Calculations on ordered LaAl0.5In1.5Te3 (space group Cm, monoclinic) with optB86b-vdW (remark: doubtful: it includes the strain energy of another functional's geometry) yield a ΔH_mix relative to LaInTe2 (R3m) and AlInTe2 (R3m) of 54.24 meV/atom.